Calculated properties

According to TM, ordered RuOI₀.₅Br₁.₅ in P1, #1 has a density of states within about 0.2 eV of the Fermi level of 0.330 states/eV per atom.

At the LDA level, CaCuO₂ in P4/mmm, #123 shows a density of states within about 0.2 eV of the Fermi level of 0.172 states/eV per atom and a mean Fermi velocity of 6.759 10⁵ m/s.

At the optB88-vdW level, Lu₄CS₂ in Cmmm, #65 shows a density of states within about 0.2 eV of the Fermi level of 0.424 states/eV per atom.

According to HSE06, VTiCN in R3m, #160 (at 7.5 GPa) has a density of states within about 0.2 eV of the Fermi level of 0.289 states/eV per atom and a mean Fermi velocity of 5.862 10⁵ m/s.

According to PBEsol, RbO2F2 in C2/m has a density of states within about 0.2 eV of the Fermi level of 0.858 states/eV per atom.

At the PBEsol level, Fe2Co3Ge in P-3m1 (-3% uniaxial strain along [0001], other dimensions held) shows a density of states within about 0.2 eV of the Fermi level of 0.882 states/eV per atom, a spin polarisation near the Fermi level of -53.45 %, a largest spin moment on one atom of 2.706 μB, an energy relative to the unstrained cell of 13.12 meV/atom and a uniaxial stress, positive in tension of -12.75 GPa.

At the WC level, Au3InSb2 in I4/mmm shows a density of states within about 0.2 eV of the Fermi level of 0.420 states/eV per atom.

According to LDA, BaPdAlSi₂ in I4mm, #107 has a density of states within about 0.2 eV of the Fermi level of 0.325 states/eV per atom.

At the PBEsol level, rock-salt ScN in Fm-3m shows a density of states within about 0.2 eV of the Fermi level of 0.031 states/eV per atom.

At the MVS level, YScC in P2/m, #10 (+0.8% uniaxial strain along [010]) shows a density of states within about 0.2 eV of the Fermi level of 0.598 states/eV per atom.

At the AM05 level, BaMgPd2In2 in P-3m1 shows a density of states within about 0.2 eV of the Fermi level of 0.511 states/eV per atom.

At the PBEsol level, Ti3Au in I4/mmm shows a density of states within about 0.2 eV of the Fermi level of 1.392 states/eV per atom, a Drude plasma energy (mean over directions) of 3.782 eV, a Drude plasma energy (in the basal plane) of 4.167 eV, a Drude plasma energy (along c) of 2.860 eV, a resistivity times mean free path, ρλ (mean over directions) of 9.055 10⁻¹⁶ Ω m² and a resistivity times mean free path, ρλ (in the basal plane) of 7.836 10⁻¹⁶ Ω m².

According to PBEsol, RhTeS₂ in C2/m, #12 (+1.6% biaxial strain in the (001) plane) has a density of states within about 0.2 eV of the Fermi level of 0.326 states/eV per atom, a mean Fermi velocity of 5.696 10⁵ m/s, an energy relative to the unstrained cell of 5.578 meV/atom and a mean in-plane stress, positive in tension of 2.634 GPa.

At the LDA level, cubic perovskite BaNbO₃ shows a density of states within about 0.2 eV of the Fermi level of 0.236 states/eV per atom.

According to r2SCAN, TiZnSb in P4/nmm, #129 has a density of states within about 0.2 eV of the Fermi level of 0.856 states/eV per atom, a Drude plasma energy (mean over directions) of 4.081 eV, a Drude plasma energy (in the basal plane) of 4.372 eV, a Drude plasma energy (along c) of 3.424 eV, a resistivity times mean free path, ρλ (mean over directions) of 11.53 10⁻¹⁶ Ω m² and a resistivity times mean free path, ρλ (in the basal plane) of 10.43 10⁻¹⁶ Ω m².

According to OFR2, TiPdTe₄ in P-3m1, #164 (on the lattice of PtPdTe4) (remark: doubtful: the average over energy may be far from the value at the Fermi level itself, and can even change the other way) has a density of states within about 0.2 eV of the Fermi level of 0.525 states/eV per atom.

At the r2SCAN+D3(BJ) level, NbSnS₂Se₂ in P-3m1, #164 (-1.2% biaxial strain in the (0001) plane) shows a density of states within about 0.2 eV of the Fermi level of 0.342 states/eV per atom, an energy relative to the unstrained cell of 3.423 meV/atom and a mean in-plane stress, positive in tension of -2.083 GPa.

According to HSE06, MgAlIn₂ in I-4m2, #119 (+3% biaxial strain in the (001) plane) (remark: doubtful: the k-mesh, or the interpolation on it, may be too coarse) has a density of states within about 0.2 eV of the Fermi level of 0.388 states/eV per atom and a mean Fermi velocity of 12.47 10⁵ m/s.

At the LDA level, V₂TiSiC₄ in P3m1, #156 (+0.75% uniaxial strain along [0001]) shows a density of states within about 0.2 eV of the Fermi level of 0.526 states/eV per atom, an energy relative to the unstrained cell of 0.503 meV/atom and a uniaxial stress, positive in tension of 1.856 GPa.

According to r2SCAN+D3(BJ), VWS₄ in Amm2, #38 has a density of states within about 0.2 eV of the Fermi level of 0.169 states/eV per atom, a spin polarisation near the Fermi level of -70.13 % and a largest spin moment on one atom of 0.936 μB.

According to PBEsol, SrPdP in I41md (-0.5% uniaxial strain along [100]) has a density of states within about 0.2 eV of the Fermi level of 0.426 states/eV per atom, an energy relative to the unstrained cell of 0.162 meV/atom and a uniaxial stress, positive in tension of -0.472 GPa.

According to SCAN+rVV10, Ti₄In₃ in P6/mmm, #191 has a density of states within about 0.2 eV of the Fermi level of 0.471 states/eV per atom.

According to HISS, AgAu₅Ga₂ in I4/mmm, #139 (remark: doubtful: it relaxed to a cell whose proportions differ from the given one's by over 8%) has a density of states within about 0.2 eV of the Fermi level of 0.264 states/eV per atom.

According to MS2, BaMg₂AgGe in I4mm, #107 has a density of states within about 0.2 eV of the Fermi level of 0.437 states/eV per atom.

According to rVV10, AuF₂ in Cmce, #64 (+2% uniaxial strain along [001]) has a density of states within about 0.2 eV of the Fermi level of 0.528 states/eV per atom, an energy relative to the unstrained cell of 0.393 meV/atom and a uniaxial stress, positive in tension of 0.425 GPa.

According to r2SCAN, ZrRh₂ in P6₃/mmc, #194 (on the lattice of NbRh2) has a density of states within about 0.2 eV of the Fermi level of 0.470 states/eV per atom, a Drude plasma energy (mean over directions) of 3.693 eV, a Drude plasma energy (in the basal plane) of 3.207 eV, a Drude plasma energy (along c) of 4.511 eV, a resistivity times mean free path, ρλ (mean over directions) of 16.32 10⁻¹⁶ Ω m² and a resistivity times mean free path, ρλ (in the basal plane) of 24.31 10⁻¹⁶ Ω m².

At the PBEsol level, Hf4SiP in I422 shows a density of states within about 0.2 eV of the Fermi level of 0.336 states/eV per atom, a shear modulus (Hill average) of 111.4 GPa, a Young's modulus (Hill average) of 269.7 GPa, an elastic constant C11 of 292.3 GPa, an elastic constant C12 of 94.86 GPa and an elastic constant C13 of 84.52 GPa.

According to HSE06, HfIrSn in F-43m, #216 has a density of states within about 0.2 eV of the Fermi level of 1.004 states/eV per atom, a mean Fermi velocity of 3.343 10⁵ m/s, a shear modulus (Hill average) of 44.26 GPa, a Young's modulus (Hill average) of 121.5 GPa, an elastic constant C11 of 237.1 GPa and an elastic constant C12 of 120.8 GPa.

At the r2SCAN level, orthorhombic Cu₂GeSe₃ shows a density of states within about 0.2 eV of the Fermi level of 0.129 states/eV per atom.

At the HSE12 level, Mg2Zr2Li in I4/mmm (remark: doubtful: it relaxed to a cell whose proportions differ from the given one's by over 8%) shows a density of states within about 0.2 eV of the Fermi level of 0.476 states/eV per atom, a shear modulus (Hill average) of 40.81 GPa, a Young's modulus (Hill average) of 99.63 GPa, an elastic constant C11 of 105.7 GPa, an elastic constant C12 of 38.56 GPa and an elastic constant C13 of 43.08 GPa.

At the PBEsol+SOC level, TiMoGe in Pmm2, #25 (on the lattice of TiNbGe) shows a density of states within about 0.2 eV of the Fermi level of 0.573 states/eV per atom.

At the vdW-DF3-opt1 level, BaCuGa in P-6m2, #187 (on the lattice of BaPdGa) shows a density of states within about 0.2 eV of the Fermi level of 0.853 states/eV per atom and a mean Fermi velocity of 3.897 10⁵ m/s.